First-principles data

baddeleyite (zirconium dioxide), F_i defect, charge -1, atom: Zr with 7 O at 2.07 to 2.36 Å and 1 F at 2.44 Å, 2.4 Å from the defect
functional: PBEsol ΔSCF on r2SCAN geometries
remark: such values missed their lab check, which had only other elements
Zr 3d core-level shift (CLS) referenced to the ideal bulk crystal: 0.09 eV

ordered Hf0.5Zr0.5O2 (#7), F_O–H_i center, polar orthorhombic phase, Hf and Zr in alternate (001) planes, charge 0, on the O site with 2 Zr at 2.04 to 2.16 Å and 1 Hf at 2.13 Å, atom: Zr with 6 O at 2.05 to 2.35 Å, 1 H at 2.06 Å and 1 F at 2.52 Å, 2.1 Å from the defect
functional: PBEsol ΔSCF on r2SCAN geometries
remark: such values missed their lab check, which had only other elements
Zr 3d core-level shift (CLS) referenced to the ideal bulk crystal: -0.14 eV

Hf0.5Zr0.5O2 (orthorhombic, (100) orientation) on SiO2 (amorphous), Zr atom (bonded to 6 O at 2.01 to 2.29 Å; 2.2 Å from the defect's centre; 3.7 Å into the orthorhombic Hf0.5Zr0.5O2 from the interface) at an O vacancy (charge +1; spin moment 1 μB; 3.0 Å into the orthorhombic Hf0.5Zr0.5O2 from the interface) in a stack
functional: HSE06 ΔSCF
remark: atoms' shifts narrowly missed their lab check; one small model of the interface; the alloy is an ordered stand-in; the mean of any spin-split line; includes a move of the unpaired electrons, which photoemission may not show
core-level Zr 3d binding-energy shift (relative to the mean line inside the orthorhombic Hf0.5Zr0.5O2 without the defect): -0.98 eV

zircon-type ZrSiO4, F_O defect, charge +1, atom: Zr with 7 O at 2.04 to 2.30 Å and 1 F at 2.31 Å, 2.3 Å from the defect
functional: HSE06 ΔSCF on r2SCAN geometries
remark: such values missed their lab check, which had only other elements
Zr 3d core-level shift (CLS) referenced to the ideal bulk crystal: 0.55 eV